{"compound": "Ti3Fe3GaGe2", "space_group": "P-62m", "method": "r²SCAN", "total magnetic moment per atom [Bohr magnetons per atom]": 0.00}
{"compound": "rhombohedral CsRbO", "space_group": "R-3m, no. 166", "method": "r²SCAN", "total magnetic moment per atom [Bohr magnetons per atom]": 0.00}